MACE-MPA-0 (machine-learned potential) run on monoclinic Y₄CoAg [C2/c, monoclinic], (0 0 1) slab, slab thickness = 11.6 Å finished: surface energy σ = 1.01 J/m²
r2SCAN+rVV10 run on SrAg2GeSi [I4mm], (100) surface, 8.7 Å film finished: surface energy σ = 1.18 J/m²
HISS run on VW4Si3 [I4/mcm], (101) surface, 4.3 Å film (remark: doubtful: it includes the strain energy of another functional's geometry) finished: surface energy σ = 2.44 J/m²
r2SCAN+D3(BJ)-ATM run on rhombohedral InAl₃As₂Sb₂ [R3m, rhombohedral], (112̄0) slab, slab thickness = 8.5 Å finished: surface energy σ = 0.72 J/m²
MACE-MPA-0 (machine-learned potential) run on tetragonal Ca₆GaAl [I4/mmm, tetragonal], (1 0 0) slab, slab thickness = 10.5 Å finished: surface energy σ = 0.51 J/m²
PET-MAD-S 1.6 (machine-learned potential) run on monoclinic IrPtGe₂ [P2₁/m, monoclinic], (0 1 0) slab, slab thickness = 7.4 Å finished: surface energy σ = 1.49 J/m²
r2SCAN+rVV10 run on Be2Zn3SSe4 [I-4m2], (100) surface, 7.6 Å film finished: surface energy σ = 0.56 J/m²
PET-OMat-S (machine-learned potential) run on trigonal Cd₂HgSSe₂ [P3m1, trigonal], (112̄0) slab, slab thickness = 10.6 Å finished: surface energy σ = 0.23 J/m²
DFT-LDA run on K2NiF4-type C2S, (1 0 0) slab, slab thickness = 5.3 Å (remark: doubtful: it includes the strain energy of another functional's geometry) finished: surface energy σ = 1.69 J/m²
DFT (PBEsol) run on Sc3AuIn2 [P4/mmm], (101) surface, 12.7 Å film finished: surface energy σ = 1.40 J/m²
DFT (PBEsol) run on Y2Ni2Ga [Immm], (100) surface, 4.1 Å film finished: surface energy σ = 1.45 J/m²
r2SCAN meta-GGA run on rhombohedral Ta₄C₂N [R3̄m, rhombohedral], (112̄0) slab, slab thickness = 6.2 Å finished: surface energy σ = 3.28 J/m²
DFT (PBEsol) run on Sr2NiGe [R3m], (11-20) surface, 4.2 Å film finished: surface energy σ = 0.72 J/m²
r2SCAN+D3(BJ)-ATM+SOC run on LiGaSi [F-43m], (110) surface, 16.4 Å film (remark: doubtful: it includes the strain energy of another functional's geometry) finished: surface energy σ = 1.16 J/m²
DFT (PBEsol) run on InAl3BAs5 [R3m], (11-20) surface, 7.9 Å film finished: surface energy σ = 0.54 J/m²
r2SCAN meta-GGA run on K2UF6 [P-62m], (10-10) surface, 5.7 Å film finished: surface energy σ = 0.40 J/m²
r2SCAN+SOC run on orthorhombic WIr₂Al₈ [Immm, orthorhombic], (0 0 1) slab, slab thickness = 16.5 Å (remark: doubtful: it includes the strain energy of another functional's geometry) finished: surface energy σ = 1.96 J/m²
HSE06 hybrid DFT run on rhombohedral Cu₃Al₄ [R3m, rhombohedral], (112̄0) slab, slab thickness = 6.8 Å (remark: doubtful: it includes the strain energy of another functional's geometry) finished: surface energy σ = 1.11 J/m²
HSE06 hybrid DFT run on tetragonal BeZn₃Se₄ [I4̄2m, tetragonal], (1 0 0) slab, slab thickness = 8.3 Å finished: surface energy σ = 1.11 J/m²
vdW-DF-cx run on orthorhombic Co₄Ni₃ [Immm, orthorhombic], (1 0 0) slab, slab thickness = 4.9 Å (remark: doubtful: it includes the strain energy of another functional's geometry) finished: surface energy σ = 3.31 J/m²
DFT (PBEsol) run on tetragonal Pd₂InAl [P4/mmm, tetragonal], (1 1 0) slab, slab thickness = 13.0 Å finished: surface energy σ = 1.17 J/m²
MACE-MPA-0 (machine-learned potential) run on orthorhombic YTaO₄ (yttrium orthotantalate) [Pmn2₁, orthorhombic], (1 0 0) slab, slab thickness = 3.5 Å finished: surface energy σ = 0.65 J/m²
MS-B86bl run on hexagonal HfSi₂ (hafnium disilicide) [P6₂22, hexagonal], (112̄0) slab, slab thickness = 10.6 Å (remark: doubtful: it includes the strain energy of another functional's geometry) finished: surface energy σ = 1.79 J/m²
DFT (PBEsol) run on cubic Fe (elemental iron) [Fm3̄m, cubic], (1 1 1) slab, slab thickness = 11.8 Å (remark: doubtful) finished: surface energy σ = 2.96 J/m² [experiment: Fe (bcc, Im-3m): mean surface energy = 2.1 J/m²]
DFT (PBEsol) run on tetragonal CoAg₃Zn₄ [P4/mmm, tetragonal], (1 1 0) slab, slab thickness = 6.0 Å finished: surface energy σ = 1.36 J/m²
PET-OMat-S (machine-learned potential) run on tetragonal TiHfCN [P4/mmm, tetragonal], (1 1 0) slab, slab thickness = 8.8 Å finished: surface energy σ = 1.31 J/m²
EAM (force field) run on Ta2WMo [P4mm], (110) surface, 9.0 Å film finished: surface energy σ = 2.14 J/m²
DFT-LDA run on orthorhombic ZnSi₂O₅ [Cmcm, orthorhombic], (0 0 1) slab, slab thickness = 4.9 Å (remark: doubtful: it includes the strain energy of another functional's geometry) finished: surface energy σ = 1.23 J/m²
SOGGA run on Y3AsS2 [P-3m1], (10-10) surface, 13.6 Å film (remark: doubtful: it includes the strain energy of another functional's geometry) finished: surface energy σ = 1.36 J/m²
DFT (PBEsol) run on alpha2-trititanium aluminide, (101̄1) slab, slab thickness = 10.1 Å finished: surface energy σ = 2.28 J/m²
rev-vdW-DF2 run on orthorhombic ZrTiPt₂Si₂ [Pmc2₁, orthorhombic], (0 1 0) slab, slab thickness = 7.4 Å (remark: doubtful: it includes the strain energy of another functional's geometry) finished: surface energy σ = 2.45 J/m²
DFT (PBEsol) run on tetragonal La₃CoBi [I4/mcm, tetragonal], (1 0 0) slab, slab thickness = 3.7 Å finished: surface energy σ = 0.95 J/m²